With DFT (PBE), we obtain for zinc-blende GaSb(110) surface (space group No. 216) (6.6 Å slab) an electron affinity χ of 4.47 eV. Experiment gives it an electron affinity of 4.06 eV (single crystal, (110) face, photoelectric threshold minus gap). Calculations on rock-salt AlN(110) surface (7.2 Å slab) with DFT (PBE) yield an electron affinity χ of 3.82 eV. Experimentally, AlN (wurtzite, P63mc) has an electron affinity of 1.9 eV (298 K). With SCAN, we obtain for wurtzite MgTe(10-10) surface (space group No. 186) (4.0 Å slab) an electron affinity χ of 2.62 eV. With PBE+SOC, we obtain for the (100) face of matlockite (PbFCl) (space group No. 129) (6.1 Å slab) an electron affinity χ of 3.52 eV.